formula & space group & method & lowest ω_opt(Γ) (< 0 if imaginary) [1/cm] & directionally averaged lattice thermal conductivity κL at room temperature [W/m-K] & average lattice thermal conductivity of the isotopically pure crystal at room temperature [W/m-K] \\
\hline
GaAlP2 & Pmm2 & DFT-PBEsol & 78.04 & 35.77 & 36.65 \\